First-principles data

formula, space group, method, ΔH_f [eV/atom]
PbInTiBr6, P1, r2SCAN+U+rVV10, -1.1